crystal  case  functional  nearest-neighbor F–Hf distance [Å]  bond-stretching force constant k between F and its nearest Hf neighbor [eV/Å²]  d(F–Hf) for the 2nd closest Hf atom [Å]  k_stretch(F–Hf) for the 2nd closest Hf atom to F [eV/Å²]  nearest-neighbor F–O distance [Å]  bond-stretching force constant k between F and its nearest O neighbor [eV/Å²]
m-hafnium oxide  point defect F_i, charge state -1  HSE06  2.12  5.4  2.21  2.2  2.24  7.7